DFT results

PET-OMat-S (machine-learned potential) gives tetragonal Ti3Au4 [I4/mmm] a second-order elastic constant C44 of 81.43 GPa and a Hill-averaged Poisson ratio of 0.325.
PET-OMat-S (machine-learned potential) predicts that MgTiPdIn [P4mm] has a second-order elastic constant C44 of 44.47 GPa and a Hill-averaged Poisson ratio of 0.295.
EAM (force field) predicts that trigonal W2Al [P-3m1] has a second-order elastic constant C44 of 58.66 GPa, a Hill-averaged Poisson ratio of 0.341, a polycrystalline longitudinal elastic wave velocity vl of 4.878 km/s, a polycrystalline transverse sound velocity of 2.395 km/s and a ΘD (elastic) of 311.0 K.
PET-OMat-S (machine-learned potential) predicts that tetragonal Pt5Ni4 [I4/mmm] has a second-order elastic constant C44 of 102.8 GPa, a Hill-averaged Poisson ratio of 0.343, a polycrystalline longitudinal elastic wave velocity vl of 4.400 km/s, a polycrystalline transverse sound velocity of 2.150 km/s and a ΘD (elastic) of 300.8 K.
SevenNet-l3i5+D3(BJ) (machine-learned potential) gives trigonal Na2PtC6N6 [P-31m] a second-order elastic constant C44 of 17.47 GPa, a Hill-averaged Poisson ratio of 0.297, a polycrystalline longitudinal elastic wave velocity vl of 3.457 km/s, a polycrystalline transverse sound velocity of 1.857 km/s and a ΘD (elastic) of 243.5 K.
MACE-MPA-0 (machine-learned potential) predicts that tetragonal VCr8 [I4/mmm] has a second-order elastic constant C44 of 92.86 GPa, a Hill-averaged Poisson ratio of 0.273, a polycrystalline longitudinal elastic wave velocity vl of 7.370 km/s, a polycrystalline transverse sound velocity of 4.120 km/s and a ΘD (elastic) of 597.0 K.
MACE-MPA-0 (machine-learned potential) predicts that tetragonal MnRh2Sb [I4/mmm] has a second-order elastic constant C44 of 69.28 GPa, a Hill-averaged Poisson ratio of 0.368, a polycrystalline longitudinal elastic wave velocity vl of 4.895 km/s, a polycrystalline transverse sound velocity of 2.236 km/s and a ΘD (elastic) of 299.2 K.
PET-OMat-S (machine-learned potential) predicts that rhombohedral MgMnIn4S8 [R3m] has a second-order elastic constant C44 of 18.22 GPa, a Hill-averaged Poisson ratio of 0.342, a polycrystalline longitudinal elastic wave velocity vl of 4.748 km/s, a polycrystalline transverse sound velocity of 2.330 km/s and a ΘD (elastic) of 274.4 K.
PET-OMat-S+D3(BJ) (machine-learned potential) predicts that trigonal LaAuAsH [P3m1] has a second-order elastic constant C44 of 54.62 GPa, a Hill-averaged Poisson ratio of 0.286, a polycrystalline longitudinal elastic wave velocity vl of 3.907 km/s, a polycrystalline transverse sound velocity of 2.140 km/s and a ΘD (elastic) of 270.2 K.
GGA-PBEsol predicts that TiAg4 [I4/m] has a second-order elastic constant C44 of 78.23 GPa, a Hill-averaged Poisson ratio of 0.338, a polycrystalline longitudinal elastic wave velocity vl of 4.467 km/s, a polycrystalline transverse sound velocity of 2.210 km/s and a ΘD (elastic) of 291.1 K.
GGA-PBEsol predicts that LiSrBi [P4/nmm] has a second-order elastic constant C44 of 23.25 GPa, a Hill-averaged Poisson ratio of 0.215, a polycrystalline longitudinal elastic wave velocity vl of 3.240 km/s, a polycrystalline transverse sound velocity of 1.952 km/s and a ΘD (elastic) of 210.4 K.
PET-OMat-S (machine-learned potential) predicts that tetragonal Fe8Ni [I4/mmm] has a second-order elastic constant C44 of 99.31 GPa, a Hill-averaged Poisson ratio of 0.282, a polycrystalline longitudinal elastic wave velocity vl of 5.379 km/s, a polycrystalline transverse sound velocity of 2.965 km/s and a ΘD (elastic) of 435.2 K.
r²SCAN predicts that hexagonal Cs3AuO [P63/mmc] has a second-order elastic constant C44 of 0.50 GPa and a Hill-averaged Poisson ratio of 0.364.
PET-OMat-S (machine-learned potential) predicts that tetragonal Ti3Ru2Pt [P4/mmm] has a second-order elastic constant C44 of 71.21 GPa, a Hill-averaged Poisson ratio of 0.366, a polycrystalline longitudinal elastic wave velocity vl of 5.236 km/s, a polycrystalline transverse sound velocity of 2.406 km/s and a ΘD (elastic) of 326.9 K.
PET-OMat-S (machine-learned potential) gives MgScZr [P4/nmm] a second-order elastic constant C44 of 43.12 GPa, a Hill-averaged Poisson ratio of 0.299, a polycrystalline longitudinal elastic wave velocity vl of 4.783 km/s, a polycrystalline transverse sound velocity of 2.563 km/s and a ΘD (elastic) of 298.2 K.
MACE-MPA-0 (machine-learned potential) predicts that tetragonal Ti3AuAl2 [P4/mmm] has a second-order elastic constant C44 of 100.5 GPa, a Hill-averaged Poisson ratio of 0.297, a polycrystalline longitudinal elastic wave velocity vl of 5.723 km/s, a polycrystalline transverse sound velocity of 3.076 km/s and a ΘD (elastic) of 401.8 K.
PET-OMat-S+D3(BJ) (machine-learned potential) gives rhombohedral VP2S6 [R3] a second-order elastic constant C44 of 12.67 GPa and a Hill-averaged Poisson ratio of 0.151.
HSE06 predicts that rhombohedral SbScO3 [R3m] has a second-order elastic constant C44 of 24.40 GPa, a Hill-averaged Poisson ratio of 0.316, a polycrystalline longitudinal elastic wave velocity vl of 5.294 km/s, a polycrystalline transverse sound velocity of 2.745 km/s and a ΘD (elastic) of 371.9 K.
PET-MAD-S 1.6+D3(BJ) (machine-learned potential) predicts that trigonal Ba3Se2Po [P-3m1] has a second-order elastic constant C44 of 28.70 GPa, a Hill-averaged Poisson ratio of 0.265, a polycrystalline longitudinal elastic wave velocity vl of 3.444 km/s, a polycrystalline transverse sound velocity of 1.948 km/s and a ΘD (elastic) of 190.8 K.
MACE-MPA-0 (machine-learned potential) predicts that rhombohedral Nb3V3Pt2 [R32] has a second-order elastic constant C44 of 84.75 GPa, a Hill-averaged Poisson ratio of 0.337, a polycrystalline longitudinal elastic wave velocity vl of 5.275 km/s, a polycrystalline transverse sound velocity of 2.615 km/s and a ΘD (elastic) of 348.1 K.
PET-OMat-S (machine-learned potential) gives tetragonal TiNi4Al5 [P4/mmm] a second-order elastic constant C44 of 119.6 GPa, a Hill-averaged Poisson ratio of 0.279, a polycrystalline longitudinal elastic wave velocity vl of 6.728 km/s, a polycrystalline transverse sound velocity of 3.726 km/s and a ΘD (elastic) of 527.9 K.
SevenNet-l3i5 (machine-learned potential) predicts that tetragonal CaRh2GaSi [I4mm] has a second-order elastic constant C44 of 34.25 GPa, a Hill-averaged Poisson ratio of 0.347, a polycrystalline longitudinal elastic wave velocity vl of 4.935 km/s, a polycrystalline transverse sound velocity of 2.388 km/s and a ΘD (elastic) of 306.2 K.
PET-OMat-S (machine-learned potential) gives rhombohedral Pt5Cu3 [R-3m] a second-order elastic constant C44 of 56.65 GPa, a Hill-averaged Poisson ratio of 0.349, a polycrystalline longitudinal elastic wave velocity vl of 4.321 km/s, a polycrystalline transverse sound velocity of 2.079 km/s and a ΘD (elastic) of 286.2 K.
EAM (force field) predicts that Ag7Cu3 [P4/mmm] has a second-order elastic constant C44 of 53.92 GPa, a Hill-averaged Poisson ratio of 0.375, a polycrystalline longitudinal elastic wave velocity vl of 3.892 km/s, a polycrystalline transverse sound velocity of 1.741 km/s and a ΘD (elastic) of 234.6 K.